Calculated properties

Calculations on the first transition state in the aqueous cleavage of the Si-N bond of Si(NHSiH3)(NH2)2-NH2 (a cluster model of silicon nitride) by HF (3 further explicit waters, etchant at 1 mol/L, associative path; at this point: Si-F forms) with ωB97M-V/SMD//B3LYP-D4 yield a Wiberg bond index of the Si–N bond to the leaving group of 0.51, an IAO-derived charge of the silicon center of 1.75 e, a charge of the departing N atom in the intrinsic atomic orbital basis of -0.77 e and a Si-F Wiberg bond order (forming bond) of 0.14.
With HSE06, we obtain for Ni on W's site in 2H-WS2 [P63/mmc] (with the pure elements as reservoirs) (remark: a lower state may be missing; a hybrid suits this metal reservoir poorly; not checked against measurements) a formation energy for EF in the middle of the band gap of 4.45 eV, a thermodynamically stable charge state at EF = E_VBM + Eg/2 of -1 e, a formation energy (charge -1, Fermi level at VBM) of 5.24 eV and a formation energy (charge -2, Fermi level at VBM) of 6.55 eV.
With harmonic transition-state theory on r2SCAN+rVV10//rev-vdW-DF2, we obtain for NH₃* → NH₂* + H* on Mo(110) precovered with 8.0 O/nm² (surface cell area 1.12 nm²) (remark: the same calculation in rev-vdW-DF2 missed its lab check on clean surfaces' barriers) a log10 kf(200 °C) in s⁻¹ of 3.7, a log10 kf(300 °C) in s⁻¹ of 5.2, a log10 kf(400 °C) in s⁻¹ of 6.3 and a log10 kb (s⁻¹ per site, unit coverages) at 300 °C of 1.1.
Calculations on the silicon self-interstitial in β-Si₃N₄ (charge -2, atom: N with 3 Si at 1.67 to 1.79 Å, 2.9 Å from the defect) with HSE06 ΔSCF on r2SCAN geometries (remark: such values missed their lab check) yield a N 1s BE shift referenced to the same crystallographic site in the pristine host of -2.24 eV and a ΔEB(N 1s) relative to the perfect-crystal N site average of -2.14 eV.
Calculations on a Zn atom (bonded to 4 O; 2.80 Å from the defect) at an O vacancy (charge +2; the missing O was bonded to 2 In and 1 Ga; nearest metals Ga at 2.0 Å, In at 2.4 Å, Zn at 2.8 Å, Ga at 2.8 Å and In at 2.8 Å) in InGaZnO₄ (amorphous, low density, 4.75 g/cm³) with r²SCAN (remark: not checked against measurements; a learned potential made the glass; includes a lasting rearrangement of the glass; without the cell's charged background, about 0.2 eV higher per unit of positive charge; with the core hole its sign may differ) yield an initial-state chemical shift of the Zn 1s binding energy from its mean in the defect-free film of 0.18 eV and an initial-state ΔBE(Zn 1s) vs. the same atom without the defect of 0.82 eV.
Calculations on the aqueous cleavage of the Si-O bond of Si(OH)3-OSiF3 (a cluster model of SiO2) by water (helped by H3PO4) (3 further explicit waters, etchant at 1 mol/L, associative path) with ωB97M-V/C-PCM//B3LYP-D4 (remark: this method missed its lab check; in ωB97M-V/SMD it lies below a neighboring minimum, so is no barrier from that side) yield a G(TS2) − G(separated reactants) for H transfer at 25 °C of 64.8 kJ/mol.
With r²SCAN, we obtain for polar orthorhombic (Pca21) ZrO2 with Y on 6.25% of the cation sites and Ta on 6.25% of the cation sites ((001) film at +2% biaxial strain, one quasi-random Zr28Y2Ta2O64 cell, uniform polarization reversal through the tetragonal structure) (remark: not checked against measurements; the tetragonal structure is no minimum here, so the path may pass by others) an energy difference between the reversed and initial states at fixed dopant positions of -4.2 meV per formula unit and a spontaneous polarization Ps (half the switched charge along c) of 40.4 μC/cm².
Calculations on the gas-phase dissociative ionization e⁻ + SeEt2 → SeEt + C2H5⁺ + 2 e⁻ with PBE0-D3(BJ)//ωB97X-D3(BJ) (remark: not checked against measurements) yield a thermodynamic energy threshold E_thr at 0 K of 10.70 eV.
With r2SCAN+rVV10, we obtain for a shorted metal-ferroelectric-metal structure of Pca2_1 Hf₀.₅Zr₀.₅O₂(111) with Ru(0001) as top and bottom electrodes (6 cation planes thick, ordered alloy, hcp Ru strained to fit the film, abrupt single-domain model, polarization counted from cubic fluorite, with 1/2 O removed and 1/2 N added for each outermost cation at its top interface, polarized away from the top interface) (remark: not checked against measurements) an out-of-plane electric field Ez inside the film (negative if antiparallel to P) of 2.6 MV/cm.
Calculations on pyridine adsorbed on hydroxylated β-Ga2O3(010), with 5.8 terminal OH and 5.8 bridging OH per nm² (coverage 0.73 per nm², intact) with ωB97M-V//r2SCAN+rVV10 (remark: not checked against measurements) yield an adsorbate binding energy Eb (more negative = stronger binding) of -1.39 eV.
Calculations on the reaction Si-Si + H2O → Si-OH + H-Si of one molecule with one Si-Si bond in a-SiOₓ (x = 1.5, Si₄₄O₆₆ model) (at one 2.33 Å bond picked as typical, with the attacked Si bonded to 3 O and 1 Si, and the leaving Si to 1 O and 3 Si at angles of 104°, 108° and 114° to the bond, in the product) with r2SCAN+rVV10 (remark: the glass is a bond-switching model) yield a distance between the attacked and leaving Si atoms of 3.79 angstrom, a d(Si–O) between the attacked atom and the O from the molecule of 1.61 angstrom, a separation between the incoming molecule's O and the transferred H of 4.07 angstrom and a separation between the departing silicon and the hydrogen being transferred of 1.51 angstrom.
With rev-vdW-DF2 on r2SCAN+rVV10 geometries, we obtain for one NO molecule in hydrogenated amorphous carbon with 36 atomic percent hydrogen (simulated as C₉₆H₅₄) (deepest energy well in a single cell, centered 2.25 Å from the closest atom of the undisturbed matrix, with a closest contact of 2.31 Å between O and H) (remark: not checked against measurements; the glass is a bond-switching model; the search can miss sites where the gas takes an electron or reacts) a gas insertion energy E_ins (w.r.t. the free gas, negative for binding) of -0.28 eV.